DFT results

When a surface Hf atom (bonded to 6 O, and to F of the adsorbate; 2.0 Å below the adsorbate-free surface's top heavy atom) beside reacted HF (split into F (on Hf) and H (on O)) on hydroxylated m-HfO2(-111) with terminal and bridging OH coverages of 2.3 and 2.3 nm⁻² (surface coverage 0.76 nm⁻²) is calculated with PBEsol ΔSCF on r2SCAN+rVV10 geometries (remark: its lab check passed, but had no case like this; its calibration, in a metal, may not carry over; other products may be lower; less sure for a transition metal in a compound), the Hf 4f7/2 XPS binding energy referred to the vacuum level of the surface before adsorption and calibrated to a single measured peak is 21.11 eV.